Simulation summary

Task: estimate the r2SCAN+rVV10 result for indium-doped wurtzite GaN (8.33% of cation sites) (uniform switching path through layered-hexagonal, (0001) film, ε_biax = -3%, one quasirandom Ga44In4N48 cell).
Answer: average anion displacement relative to the cations 1.393 Å and effective anion charge averaged over the switching path -2.88 e